crystal & space group & method & result \\
\hline
Sc2InN3 & P-3m1 & r2SCAN+rVV10 & theoretical minimum direct energy gap 2.472 eV \\
Ca2AgGa & Fm-3m & LDA & enthalpy of formation -0.42 eV/atom \\